DFT results

When the Mg-Ti-Ni compound Mg3TiNi2 (Fd-3m, #227) (r2SCAN-optimized geometry) is calculated with PBEsol + Boltzmann transport with a constant mean free path (remark: the same calculation in r2SCAN missed its lab check), the 1/(e·abs(mean R_H)) at 295 K is 2.44 ×10²² cm⁻³ and the Hall mobility per nm of mean free path at 295 K is 1.12 cm2/V·s.

We ran r2SCAN with spin–orbit coupling + Boltzmann transport with a constant mean free path on the La-Rh compound LaRh (Cmcm, #63) (r2SCAN-optimized geometry with lattice parameters a < c < b) (remark: the same calculation in r2SCAN missed its lab check) and found that its 1/(e·abs(mean R_H)) at 295 K is 1.11 ×10²² cm⁻³ and its Hall mobility per nm of mean free path at 295 K is 1.88 cm2/V·s.

When Zr5ZnSn3 (P63/mcm) (r2SCAN structure) is calculated with HSE06 + Boltzmann transport with a constant mean free path (remark: the same calculation in r2SCAN missed its lab check; so anisotropic that a polycrystal's value can lie far from the mean), the 1/(e·abs(mean R_H)) at 295 K is 4.45 ×10²² cm⁻³ and the Hall mobility per nm of mean free path at 295 K is 0.630 cm2/V·s.

We ran PBEsol + Boltzmann transport with a constant mean free path on orthorhombic tantalum nickel selenide (r2SCAN-relaxed structure, a < b < c) (remark: the same calculation in r2SCAN missed its lab check; without dispersion, so weakly bound layers or chains may lie too far apart; the mean Hall coefficient's sign depends on the scattering that is assumed; so anisotropic that a polycrystal's value can lie far from the mean) and found that its 1/(e·abs(mean R_H)) at 295 K is 0.155 ×10²² cm⁻³ and its Hall mobility per nm of mean free path at 295 K is 4.03 cm2/V·s.

When palladium antimonide (Pd2Sb) (Cmc21, #36) (r2SCAN-optimized geometry with lattice parameters a < c < b) is calculated with HSE06 + Boltzmann transport with a constant mean free path (remark: the same calculation in r2SCAN missed its lab check), the 1/(e·abs(mean R_H)) at 295 K is 2.30 ×10²² cm⁻³ and the Hall mobility per nm of mean free path at 295 K is 0.923 cm2/V·s.

We ran PBEsol + Boltzmann transport with a constant mean free path on the Nb-Rh compound NbRh3 (P63/mmc, #194) (r2SCAN-optimized geometry) (remark: the same calculation in r2SCAN missed its lab check; may not be converged) and found that its 1/(e·abs(mean R_H)) at 295 K is 4.62 ×10²² cm⁻³ and its Hall mobility per nm of mean free path at 295 K is 1.46 cm2/V·s.

We ran r2SCAN with spin–orbit coupling + Boltzmann transport with a constant mean free path on niobium boride (Nb5B6) (Cmmm, #65) (r2SCAN-optimized geometry with lattice parameters a < c < b) (remark: the same calculation in r2SCAN missed its lab check) and found that its 1/(e·abs(mean R_H)) at 295 K is 2.14 ×10²² cm⁻³ and its Hall mobility per nm of mean free path at 295 K is 2.29 cm2/V·s.

We ran r2SCAN + Boltzmann transport with a constant mean free path on NbBe2 (Fd-3m) (r2SCAN structure) (remark: this method missed its lab check; the bands' parts of the mean Hall coefficient nearly cancel, so unequal scattering could change even its sign) and found that its 1/(e·abs(mean R_H)) at 295 K is 1.80 ×10²² cm⁻³ and its Hall mobility per nm of mean free path at 295 K is 1.82 cm2/V·s.

When the Rh-Hg compound RhHg2 (P4/mmm, #123) (r2SCAN-optimized geometry) is calculated with LAK + Boltzmann transport with a constant mean free path (remark: the same calculation in r2SCAN missed its lab check), the 1/(e·abs(mean R_H)) at 295 K is 3.83 ×10²² cm⁻³ and the Hall mobility per nm of mean free path at 295 K is 1.02 cm2/V·s.

When silver bismuth sulfide (AgBi6S9) (C2/m, #12) (at the r2SCAN equilibrium geometry, lattice constants ordered b < a < c) is calculated with HSE06 + Boltzmann transport with a constant mean free path (remark: the same calculation in r2SCAN missed its lab check; without dispersion, so weakly bound layers or chains may lie too far apart; so anisotropic that a polycrystal's value can lie far from the mean; numerically unsure, as it hardly conducts in one direction), the 1/(e·abs(mean R_H)) at 295 K is 0.0891 ×10²² cm⁻³.

We ran r2SCAN with spin–orbit coupling + Boltzmann transport with a constant mean free path on Zr5Pd9P7 (Amm2) (r2SCAN structure, axes a < c < b) (remark: the same calculation in r2SCAN missed its lab check) and found that its 1/(e·abs(mean R_H)) at 295 K is 0.442 ×10²² cm⁻³ and its Hall mobility per nm of mean free path at 295 K is 2.49 cm2/V·s.

When β-divanadium hydride (C2/m, #12) (at the r2SCAN equilibrium geometry, lattice constants ordered b < a < c) is calculated with HSE06 + Boltzmann transport with a constant mean free path (remark: the same calculation in r2SCAN missed its lab check; the lattice has imaginary phonons at 295 K in one or more functionals), the 1/(e·abs(mean R_H)) at 295 K is 4.28 ×10²² cm⁻³ and the Hall mobility per nm of mean free path at 295 K is 2.05 cm2/V·s.

When lutetium nickel silicide (LuNi2Si2) (I4/mmm, #139) (r2SCAN-optimized geometry) is calculated with r2SCAN + Boltzmann transport with a constant mean free path (remark: this method missed its lab check; the bands' parts of the mean Hall coefficient nearly cancel, so unequal scattering could change even its sign), the 1/(e·abs(mean R_H)) at 295 K is 47.6 ×10²² cm⁻³ and the Hall mobility per nm of mean free path at 295 K is 0.135 cm2/V·s.

When the Lu-Ni-Sn compound Lu6Ni2Sn (Immm, #71) (r2SCAN-relaxed structure, a < b < c) is calculated with r2SCAN with spin–orbit coupling + Boltzmann transport with a constant mean free path (remark: the same calculation in r2SCAN missed its lab check), the 1/(e·abs(mean R_H)) at 295 K is 3.20 ×10²² cm⁻³ and the Hall mobility per nm of mean free path at 295 K is 0.417 cm2/V·s.

When Cu3Au-type Pd3Sn (r2SCAN-optimized geometry) is calculated with r2SCAN + Boltzmann transport with a constant mean free path (remark: this method missed its lab check), the 1/(e·abs(mean R_H)) at 295 K is 0.137 ×10²² cm⁻³ and the Hall mobility per nm of mean free path at 295 K is 10.0 cm2/V·s.

We ran r2SCAN with spin–orbit coupling + Boltzmann transport with a constant mean free path on tantalum iron phosphide (TaFeP) (Pnma, #62) (at the r2SCAN equilibrium geometry, lattice constants ordered b < a < c) (remark: the same calculation in r2SCAN missed its lab check) and found that its 1/(e·abs(mean R_H)) at 295 K is 2.02 ×10²² cm⁻³ and its Hall mobility per nm of mean free path at 295 K is 0.771 cm2/V·s.

We ran HSE06 + Boltzmann transport with a constant mean free path on the Y-Mg-Ag compound YMgAg (P-62m, #189) (r2SCAN-optimized geometry) (remark: the same calculation in r2SCAN missed its lab check; so anisotropic that a polycrystal's value can lie far from the mean) and found that its 1/(e·abs(mean R_H)) at 295 K is 2.69 ×10²² cm⁻³ and its Hall mobility per nm of mean free path at 295 K is 1.63 cm2/V·s.

When V3GeC (Cmcm, #63) (r2SCAN-optimized geometry with lattice parameters a < c < b) is calculated with PBEsol + Boltzmann transport with a constant mean free path (remark: the same calculation in r2SCAN missed its lab check; so anisotropic that a polycrystal's value can lie far from the mean), the 1/(e·abs(mean R_H)) at 295 K is 2.07 ×10²² cm⁻³ and the Hall mobility per nm of mean free path at 295 K is 2.06 cm2/V·s.

We ran LAK + Boltzmann transport with a constant mean free path on potassium copper arsenide (KCu4As2) (R-3m, #166) (r2SCAN-optimized geometry) (remark: the same calculation in r2SCAN missed its lab check; the mean Hall coefficient's sign depends on the scattering that is assumed; so anisotropic that a polycrystal's value can lie far from the mean; numerically unsure, as it hardly conducts in one direction) and found that its 1/(e·abs(mean R_H)) at 295 K is 0.460 ×10²² cm⁻³.

When the Ta-Sn compound TaSn2 (Fddd, #70) (r2SCAN-relaxed structure, a < b < c) is calculated with HSE06 + Boltzmann transport with a constant mean free path (remark: the same calculation in r2SCAN missed its lab check), the 1/(e·abs(mean R_H)) at 295 K is 10.2 ×10²² cm⁻³ and the Hall mobility per nm of mean free path at 295 K is 0.324 cm2/V·s.

When hafnium antimonide (HfSb) (Cmcm, #63) (r2SCAN-relaxed structure, a < b < c) is calculated with HSE06 + Boltzmann transport with a constant mean free path (remark: the same calculation in r2SCAN missed its lab check; the mean Hall coefficient's sign depends on the scattering that is assumed), the 1/(e·abs(mean R_H)) at 295 K is 1.63 ×10²² cm⁻³ and the Hall mobility per nm of mean free path at 295 K is 1.35 cm2/V·s.

We ran PBEsol + Boltzmann transport with a constant mean free path on ThCr2Si2-type SrPd2Sb2 (I4/mmm) (r2SCAN structure) (remark: the same calculation in r2SCAN missed its lab check) and found that its 1/(e·abs(mean R_H)) at 295 K is 9.01 ×10²² cm⁻³ and its Hall mobility per nm of mean free path at 295 K is 0.448 cm2/V·s.

We ran HSE06 + Boltzmann transport with a constant mean free path on lanthanum ruthenium silicide (LaRuSi2) (P21/m, #11) (at the r2SCAN equilibrium geometry, lattice constants ordered b < a < c) (remark: the same calculation in r2SCAN missed its lab check) and found that its 1/(e·abs(mean R_H)) at 295 K is 2.92 ×10²² cm⁻³ and its Hall mobility per nm of mean free path at 295 K is 1.03 cm2/V·s.

When yttrium lead carbide (Y3PbC) (Pm-3m, #221) (r2SCAN-optimized geometry) is calculated with LAK + Boltzmann transport with a constant mean free path (remark: the same calculation in r2SCAN missed its lab check), the 1/(e·abs(mean R_H)) at 295 K is 0.808 ×10²² cm⁻³ and the Hall mobility per nm of mean free path at 295 K is 3.56 cm2/V·s.

We ran r2SCAN + Boltzmann transport with a constant mean free path on lutetium rhodium boride (LuRh3B2) (P6/mmm, #191) (r2SCAN-optimized geometry) (remark: this method missed its lab check; may not be converged; the bands' parts of the mean Hall coefficient nearly cancel, so unequal scattering could change even its sign; so anisotropic that a polycrystal's value can lie far from the mean) and found that its 1/(e·abs(mean R_H)) at 295 K is 3.92 ×10²² cm⁻³ and its Hall mobility per nm of mean free path at 295 K is 1.27 cm2/V·s.

We ran HSE06 + Boltzmann transport with a constant mean free path on the Lu-Ag compound LuAg4 (I4/m, #87) (r2SCAN-optimized geometry) (remark: the same calculation in r2SCAN missed its lab check) and found that its 1/(e·abs(mean R_H)) at 295 K is 2.96 ×10²² cm⁻³ and its Hall mobility per nm of mean free path at 295 K is 1.35 cm2/V·s.

We ran r2SCAN with spin–orbit coupling + Boltzmann transport with a constant mean free path on the Li-Sn compound LiSn (P2/m, #10) (at the r2SCAN equilibrium geometry, lattice constants ordered b < a < c) (remark: the same calculation in r2SCAN missed its lab check; so anisotropic that a polycrystal's value can lie far from the mean) and found that its 1/(e·abs(mean R_H)) at 295 K is 7.06 ×10²² cm⁻³ and its Hall mobility per nm of mean free path at 295 K is 0.628 cm2/V·s.

We ran r2SCAN + Boltzmann transport with a constant mean free path on the Rh-Ga compound Rh2Ga9 (Pc, #7) (at the r2SCAN equilibrium geometry, lattice constants ordered b < a < c) (remark: this method missed its lab check; the bands' parts of the mean Hall coefficient nearly cancel, so unequal scattering could change even its sign) and found that its 1/(e·abs(mean R_H)) at 295 K is 8.78 ×10²² cm⁻³ and its Hall mobility per nm of mean free path at 295 K is 0.233 cm2/V·s.

We ran HSE06 + Boltzmann transport with a constant mean free path on the Zr-Ti-Ga compound ZrTi2Ga4 (I4/mmm, #139) (r2SCAN-optimized geometry) (remark: the same calculation in r2SCAN missed its lab check; so anisotropic that a polycrystal's value can lie far from the mean) and found that its 1/(e·abs(mean R_H)) at 295 K is 2.06 ×10²² cm⁻³ and its Hall mobility per nm of mean free path at 295 K is 2.19 cm2/V·s.

We ran r2SCAN with spin–orbit coupling + Boltzmann transport with a constant mean free path on the Sc-Au compound ScAu4 (I4/m, #87) (r2SCAN-optimized geometry) (remark: the same calculation in r2SCAN missed its lab check) and found that its 1/(e·abs(mean R_H)) at 295 K is 2.10 ×10²² cm⁻³ and its Hall mobility per nm of mean free path at 295 K is 1.71 cm2/V·s.

When θ-copper dialuminide (I4/mcm, #140) (r2SCAN-optimized geometry) is calculated with LAK + Boltzmann transport with a constant mean free path (remark: the same calculation in r2SCAN missed its lab check), the 1/(e·abs(mean R_H)) at 295 K is 9.22 ×10²² cm⁻³ and the Hall mobility per nm of mean free path at 295 K is 0.848 cm2/V·s.

We ran r2SCAN with spin–orbit coupling + Boltzmann transport with a constant mean free path on Ti2InN (P63/mmc) (r2SCAN structure) (remark: the same calculation in r2SCAN missed its lab check) and found that its 1/(e·abs(mean R_H)) at 295 K is 1.94 ×10²² cm⁻³ and its Hall mobility per nm of mean free path at 295 K is 1.89 cm2/V·s.